Computed values

According to DD-PBE0 on HSE06 geometries, Al on Hf's site next to W on Hf's site in monoclinic HfO2 (space group P21/c) (charge 0, spin 1/2, about C1 symmetry, nucleus: Hf with 7 O at 2.03 to 2.31 Å, 3.49 Å from the atom with the most spin) (remark: hardly checked against measurements for such a metal; the isotropic part lacks core polarization) has a ¹⁷⁷Hf Fermi contact hyperfine interaction of 6.39 MHz and a dipolar ¹⁷⁷Hf hyperfine coupling constant T (A∥ = a_iso + 2T) of -0.19 MHz.